Within PBE+D3(BJ), Hf2S2SeTe [P3m1] is found to have a density of states within about 0.2 eV of the Fermi level of 0.190 states/eV per atom.

Within DFT-PBEsol, Cu3Ge [P-6m2] (-0.75% biaxial strain in the (0001) plane) is found to have a density of states within about 0.2 eV of the Fermi level of 0.285 states/eV per atom, a mean Fermi velocity of 10.05 10⁵ m/s and a mean in-plane stress, positive in tension of -1.734 GPa.

Within optB86b-vdW, CdCuO2 [R3m] (+1% uniaxial strain along [0001], other dimensions held) is found to have a density of states within about 0.2 eV of the Fermi level of 0.796 states/eV per atom, a mean Fermi velocity of 1.937 10⁵ m/s, a largest spin moment on one atom of 0.000 μB, an energy relative to the unstrained cell of 0.587 meV/atom and a uniaxial stress, positive in tension of 1.736 GPa.

Mn6GaSnC2 [P4/mmm] was studied in WC, where its density of states within about 0.2 eV of the Fermi level equals 0.756 states/eV per atom, its spin polarisation near the Fermi level equals -42.01 % and its largest spin moment on one atom equals 1.156 μB.

Ti3MoSi4 [Pmmm] (-1.5% biaxial strain in the (010) plane) was studied in DFT-r2SCAN, where its density of states within about 0.2 eV of the Fermi level equals 0.538 states/eV per atom and its mean in-plane stress, positive in tension equals -4.887 GPa.

Within PW91, PdIn [Pm-3m] is found to have a density of states within about 0.2 eV of the Fermi level of 0.389 states/eV per atom and a mean Fermi velocity of 9.386 10⁵ m/s.

Within DFT-PBE, In3PSb2 [I4/mmm] is found to have a density of states within about 0.2 eV of the Fermi level of 0.610 states/eV per atom.

YHg [Pm-3m] was studied in DFT-r2SCAN, where its density of states within about 0.2 eV of the Fermi level equals 0.754 states/eV per atom and its mean Fermi velocity equals 4.853 10⁵ m/s.

RbAu5 [P6/mmm] was studied in revPBE, where its density of states within about 0.2 eV of the Fermi level equals 0.223 states/eV per atom.

Within DFT (LDA), MgTe2 [P6_3/mmc] is found to have a density of states within about 0.2 eV of the Fermi level of 0.182 states/eV per atom.

ordered CdSe0.75S0.25 [Pm-3m] (+2% biaxial strain in the (001) plane, other dimensions held) was studied in rSCAN (remark: doubtful), where its density of states within about 0.2 eV of the Fermi level equals 0.043 states/eV per atom.

ordered W0.5Mo0.5Co3 [P-6m2] was studied in vdW-DF2, where its density of states within about 0.2 eV of the Fermi level equals 0.711 states/eV per atom, its spin polarisation near the Fermi level equals -14.22 % and its largest spin moment on one atom equals 0.372 μB.

AuSn2Sb2 [C2/c] was studied in DFT-PBE, where its density of states within about 0.2 eV of the Fermi level equals 0.427 states/eV per atom.

Measurements on Fe (Im-3m) find a shear modulus of 82 GPa (α bcc), a Young's modulus of 210 GPa (α, 293 K) and a C11 of 233 GPa (α, single crystal). bcc Fe [Im-3m] was studied in r²SCAN+rVV10, where its density of states within about 0.2 eV of the Fermi level equals 0.725 states/eV per atom, its mean Fermi velocity equals 4.479 10⁵ m/s, its spin polarisation near the Fermi level equals -65.90 %, its shear modulus (Hill average) equals 70.04 GPa, its Young's modulus (Hill average) equals 185.8 GPa and its elastic constant C11 equals 229.9 GPa.

Within LAK, CaS3 [Pmm2] (at 2 GPa) (remark: doubtful) is found to have a density of states within about 0.2 eV of the Fermi level of 0.146 states/eV per atom.

Within LAK, W2MoCrC4 [Pmm2] is found to have a density of states within about 0.2 eV of the Fermi level of 0.190 states/eV per atom.